First-principles data

| formula | theory | remark | adsorption energy from the free atom (negative if bound) [eV] |
|---|---|---|---|
| a single C adatom on Ru(0001) | r²SCAN+rVV10 | not checked against measurements | -7.716 |
| single Ru adatom on the W(110) surface alloy with 25 at.% Au in the outermost layer | DFT (PBEsol) | the same calculation in r2SCAN+rVV10 missed its lab check on metal adatoms; the adatom is metastable, as it's lower once it enters or rearranges the surface; the added element's arrangement is assumed | -7.495 |